DFT results

transition-state theory on rev-vdW-DF2//r²SCAN+rVV10 gives the reaction Si-H* + Hf(NEtMe)4 → Si-NEtMe* + HfH(NEtMe)3 (Hf(NEtMe)4 = tetrakis(ethylmethylamido)hafnium) on (2×1)-reconstructed Si0.5Ge0.5(100) with each dimer atom capped by one H (lateral cell area 1.22 nm², under 10 Pa of gas) (remark: this method missed its lab check on sticking probabilities; a lower path may exist; crowded by its periodic images; one random arrangement of the alloy; with estimated vibrations) a log10 of the rate constant of the reaction from the adsorbed state in s⁻¹ (250 °C) of 4.0. transition-state theory on rev-vdW-DF2//r²SCAN+rVV10 gives the reaction [C6H6N]* + RuCpEt(CO)2 → Et* + [C6H6N]Ru(C5H5)(CO)2 (RuCpEt(CO)2 = dicarbonyl(cyclopentadienyl)(ethyl)ruthenium) at a full inhibitor layer of aniline (bound by aniline → C6H6N* + ½ H2; 5.4 per nm²) on bare Cu(111) surface (lateral cell area 1.48 nm², under 10 Pa of gas) (remark: not checked against measurements; a surface atom is drawn up, over an unknown barrier; an inhibitor lifts off the surface, over an unknown barrier; from a constrained structure, not a true saddle; with estimated vibrations) a log10 of the rate constant of the reaction from the adsorbed state in s⁻¹ (250 °C) of -18.7. transition-state theory on ωB97M-V//r²SCAN+rVV10 predicts that the reaction BuSH → SBu* + H* (by S-H scission; BuSH = butanethiol) on hydroxyl-covered (-111) face of monoclinic-phase HfO2 with 2.3 singly coordinated and 2.3 bridging OH species per nm² (lateral cell area 1.31 nm², under 10 Pa of gas) (remark: r2SCAN+rVV10 missed its lab check on sticking probabilities; with estimated vibrations) has a log10 of the rate constant of the reaction from the adsorbed state in s⁻¹ (250 °C) of 11.3. transition-state theory on rev-vdW-DF2//r²SCAN+rVV10 predicts that the reaction [C6H12BO2]* + Ru(EtCp)2 → EtCp* + [C6H12BO2]Ru(EtCp)* (Ru(EtCp)2 = bis(ethylcyclopentadienyl)ruthenium) at a full inhibitor layer of pinacolborane (bound by HBpin → BC6H12O2* + ½ H2; 2.5 per nm²) on bare Ru(0001) (1.57 nm² cell, gas at 10 Pa) (remark: not checked against measurements; from a constrained structure, not a true saddle; with estimated vibrations) has a log10 of the rate constant of the reaction from the adsorbed state in s⁻¹ (250 °C) of -46.5. transition-state theory on rev-vdW-DF2//r²SCAN+rVV10 gives the reaction [C6H6N]* + Ru(tmm)(CO)3 → [C6H6N]Ru(tmm)(CO)2* + CO (Ru(tmm)(CO)3 = tricarbonyl(trimethylenemethane)ruthenium) at a full inhibitor layer of aniline (bound by aniline → C6H6N* + H*; 2.7 per nm²), less one molecule per cell, on bare amorphous Al2O3 (1.11 nm² cell, gas at 10 Pa) (remark: not checked against measurements; from a constrained structure, not a true saddle; one patch of a glass that a learned potential made; with estimated vibrations) a log10 of the rate constant of the reaction from the adsorbed state in s⁻¹ (250 °C) of -11.2. transition-state theory on r²SCAN+rVV10 predicts that the reaction Si(OH)(OtBu)3 → Si(OtBu)3* + OH* (Si(OH)(OtBu)3 = tris(tert-butoxy)(hydroxy)silane) at a full inhibitor layer of aniline (bound by aniline → C6H6N* + ½ H2; 2.7 per nm²) on bare W(110) (1.48 nm² cell, gas at 10 Pa) (remark: not checked against measurements; from a constrained structure, not a true saddle; with estimated vibrations) has a log10 of the rate constant of the reaction from the adsorbed state in s⁻¹ (250 °C) of -4.1. transition-state theory on ωB97M-V//r²SCAN+rVV10 predicts that the reaction O-[C6H15Si]* + Ru(EtCp)2 → O-Ru(EtCp)* + [C6H15Si]EtCp (Ru(EtCp)2 = bis(ethylcyclopentadienyl)ruthenium) at a full inhibitor layer of (tert-butyl)(dimethylamino)dimethylsilane (bound by SiMe2(tBu)(NMe2) + H* → SiC6H15* + C2H7N; 2.1 per nm²), less one molecule per cell, on amorphous SiO2 film surface with an areal OH density of 4.1/nm² (lateral cell area 1.45 nm², under 10 Pa of gas) (remark: not checked against measurements; from a constrained structure, not a true saddle; one patch of a glass that a learned potential made; the slab has a lower form; with estimated vibrations) has a log10 of the rate constant of the reaction from the adsorbed state in s⁻¹ (250 °C) of -39.4. transition-state theory on HSE06-D3(BJ)//r²SCAN+rVV10 gives the reaction O-H* + Ru(EtCp)2 → O-Ru(EtCp)* + EtCpH (Ru(EtCp)2 = bis(ethylcyclopentadienyl)ruthenium) at a full inhibitor layer of butanethiol (bound by BuSH + OH* → C4H9S* + H2O; 5.8 per nm²) on hydroxylated (0001) surface of hexagonal La2O3 with 10.0 OH groups per nm² (lateral cell area 1.20 nm², under 10 Pa of gas) (remark: not checked against measurements; crowded by its periodic images; from a constrained structure, not a true saddle; the slab has a lower form; the surface has many forms, and lower ones may exist; with estimated vibrations) a log10 of the rate constant of the reaction from the adsorbed state in s⁻¹ (250 °C) of -108.3. transition-state theory on optB88-vdW//r²SCAN+rVV10 gives the reaction Ru(cymene)(chd) → Ru(cymene)* + chd* (Ru(cymene)(chd) = (1,3-cyclohexadiene)(p-cymene)ruthenium) at a full inhibitor layer of acetylacetone (enol) (bound by Hacac → C5H7O2* + ½ H2; 3.4 per nm²) on clean (100) surface of TiN (lateral cell area 1.78 nm², under 10 Pa of gas) (remark: not checked against measurements; a surface atom is drawn up, over an unknown barrier; from a constrained structure, not a true saddle; its electronic state is in doubt; with estimated vibrations) a log10 of the rate constant of the reaction from the adsorbed state in s⁻¹ (250 °C) of -54.1. transition-state theory on optB88-vdW//r²SCAN+rVV10 predicts that the reaction Si-H* + HfCp(NMe2)3 → Si-NMe2* + HfH(C5H5)(NMe2)2 (HfCp(NMe2)3 = (cyclopentadienyl)tris(dimethylamido)hafnium) on β-Si3N4(0001) with a mixed termination of Si-H at 6.0 nm⁻² and NH at 6.0 nm⁻² (lateral cell area 1.50 nm², under 10 Pa of gas) (remark: r2SCAN+rVV10 missed its lab check on sticking probabilities; with estimated vibrations) has a log10 of the rate constant of the reaction from the adsorbed state in s⁻¹ (250 °C) of -8.0. transition-state theory on rev-vdW-DF2//r²SCAN+rVV10 gives the reaction Ru(tmm)(CO)3 → Ru(tmm)(CO)2* + CO (Ru(tmm)(CO)3 = tricarbonyl(trimethylenemethane)ruthenium) at a full inhibitor layer of butanethiol (bound by BuSH + OH* → C4H9S* + H2O; 4.1 per nm²) on amorphous MoO3 with 4.1 OH/nm² (model of the native oxide on Mo) (lateral cell area 1.46 nm², under 10 Pa of gas) (remark: not checked against measurements; an unconfirmed saddle; one patch of a glass that a learned potential made; with estimated vibrations) a log10 of the rate constant of the reaction from the adsorbed state in s⁻¹ (250 °C) of -12.8. transition-state theory on rev-vdW-DF2//r²SCAN+rVV10 gives the reaction Mo(CO)6 → Mo(CO)5* + CO* at a full inhibitor layer of 3-hexyne (bound by hexyne → C6H9* + ½ H2; 3.3 per nm²), less one molecule per cell, on bare Mo(110) surface (lateral cell area 1.54 nm², under 10 Pa of gas) (remark: not checked against measurements; from a constrained structure, not a true saddle; other bonds change too; the inhibitors move aside, over an unknown barrier; the top may be a constrained point on the way into the layer; with estimated vibrations) a log10 of the rate constant of the reaction from the adsorbed state in s⁻¹ (250 °C) of 10.6, a log10 of the reverse rate constant in s⁻¹ (250 °C) of -16.3 and a log10 of the reaction probability per collision (250 °C) of -5.7. transition-state theory on optB88-vdW//r²SCAN+rVV10 gives the reaction Mo(NtBu)2(NMe2)* + H2 → MoH(NtBu)(NHtBu)(NMe2)* (with further changes of bonds) on a-TiO2 (4.1 OH/nm²) after the reaction O-H* + Mo(NtBu)2(NMe2)2 → O-Mo(NtBu)2(NMe2)* + HNMe2 (lateral cell area 1.46 nm², under 10 Pa of gas) (remark: not checked against measurements; one patch of a glass that a learned potential made; other bonds change too; the precursor's own reaction is doubtful; with estimated vibrations) a log10 of the rate constant of the reaction from the adsorbed state in s⁻¹ (250 °C) of 5.4. transition-state theory on rev-vdW-DF2//r²SCAN+rVV10 predicts that the reaction RuCp2 → Ru(C5H5)* + C5H5* (RuCp2 = bis(cyclopentadienyl)ruthenium) on bare TiC(100) (1.21 nm² cell, gas at 10 Pa) (remark: this method missed its lab check on sticking probabilities; a lower path may exist; a structure isn't fully relaxed; the path was followed in a higher electronic state; with estimated vibrations) has a log10 of the rate constant of the reaction from the adsorbed state in s⁻¹ (250 °C) of -7.1. transition-state theory on rev-vdW-DF2//r²SCAN+rVV10 gives the reaction O-H* + HfCp(NMe2)3 → O-Hf(NMe2)3* + CpH (HfCp(NMe2)3 = (cyclopentadienyl)tris(dimethylamido)hafnium) on wz-CoO(0001) with 5.7 bridging OH nm⁻², as a model of the native oxide on cobalt (lateral cell area 1.40 nm², under 10 Pa of gas) (remark: this method missed its lab check on sticking probabilities; a higher saddle may lie on the way; a lower path may exist; includes a rearrangement of the surface; this method nearly closes the oxide's gap; with estimated vibrations) a log10 of the rate constant of the reaction from the adsorbed state in s⁻¹ (250 °C) of 5.1. transition-state theory on rev-vdW-DF2//r²SCAN+rVV10 predicts that the reaction O-[C3H9Si]* + Ru(EtCp)2 → O-Ru(EtCp)* + [C3H9Si]EtCp (Ru(EtCp)2 = bis(ethylcyclopentadienyl)ruthenium) at a full inhibitor layer of (dimethylamino)trimethylsilane (bound by SiMe3(NMe2) + H* → SiC3H9* + C2H7N; 2.5 per nm²) on disordered RuO2 layer on Ru(0001), with 3.8 OH per nm² (a model of ruthenium's native oxide) (lateral cell area 1.57 nm², under 10 Pa of gas) (remark: not checked against measurements; from a constrained structure, not a true saddle; its electronic state is in doubt; one patch of a glass that a learned potential made; with estimated vibrations) has a log10 of the rate constant of the reaction from the adsorbed state in s⁻¹ (250 °C) of -28.8.